Computed values

Q: What does r²SCAN+rVV10 give for Se5 Sr3 Zr1 (C2/m)?
A: The calculated band gap is 1.8 eV.